Hg0.743Cd0.257Te (F-43m), random alloy
functional: r2SCAN+rVV10
mixing energy: 2.9 meV per atom
interaction parameter Ω: 0.030 eV per shared site
theoretical density: 7.31 g/cm³
relative volume deviation from Vegard's law: 0.0 %

CaSn0.875V0.125O3 (Pnma), statistically disordered mixed crystal
functional: r2SCAN+U
mixing energy: 9.0 meV per atom
interaction parameter Ω: 0.410 eV per shared site
theoretical density: 5.40 g/cm³
relative volume deviation from Vegard's law: 0.2 %